DFT results

| formula | system | method | result |
|---|---|---|---|
| pristine wurtzite ZnO(101̄0) | reaction Ti(OiPr)4 → Ti(OiPr)3* + OiPr* (dissociative adsorption), 1.34 nm² cell | r²SCAN+rVV10 | interatomic distance of the newly created Ti-O bond in the reaction product 1.78 Å; interatomic distance of the newly created O-Zn bond in the reaction product 2.00 Å |
| m-HfO₂(1̄11) surface, adsorbate-free | reaction TiCl4 → TiCl3* + Cl* (dissociative adsorption), 1.31 nm² cell | r²SCAN+rVV10 | Ti–O interatomic distance for the new bond in the product structure 2.07 Å; Cl–Hf interatomic distance for the new bond in the product structure 2.89 Å |
| hydroxylated hexagonal La₂O₃(0001) surface with 10.0 OH/nm² | reaction O-TiCl3* + H2O → O-TiCl2(OH)* + HCl (co-reactant's ligand exchange; following O-H* + TiCl4 → O-TiCl3* + HCl; the grafted Ti is bonded to one O and two OH of the surface), 1.20 nm² cell | r²SCAN+rVV10 | interatomic distance of the newly created Ti-O bond in the reaction product 1.93 Å |